Calculated properties

Compound & Symmetry & Functional & Result \\
\hline
tetragonal GeCO4 & I-4, No. 82 & DFT (PBEsol) & Debye temperature derived from elastic moduli 475.4 K \\
Ba4Se3 & R-3m & rev-vdW-DF2 & Debye temperature derived from elastic moduli 158.7 K \\
Nb2In & I4/mmm & DFT (PBEsol) & Debye temperature derived from elastic moduli 344.3 K \\
cubic ZrSi3 & Pm-3m, No. 221 & DFT (PBEsol) & Debye temperature derived from elastic moduli 425.1 K; c11 168.9 GPa; c12 98.03 GPa; c13 106.2 GPa; c33 147.2 GPa; c44 62.16 GPa \\
ScSb & P63/mmc & DFT (r2SCAN) & Debye temperature derived from elastic moduli 317.9 K \\
rhombohedral La2AlTe & R-3m, No. 166 & DFT (r2SCAN) & Debye temperature derived from elastic moduli 212.3 K \\
trigonal Be2Zn2S3Se & P3m1, No. 156 & DFT (PBEsol) & Debye temperature derived from elastic moduli 422.3 K \\
trigonal MgHgBeS3 & P3m1, No. 156 & DFT (PBEsol) & Debye temperature derived from elastic moduli 243.9 K \\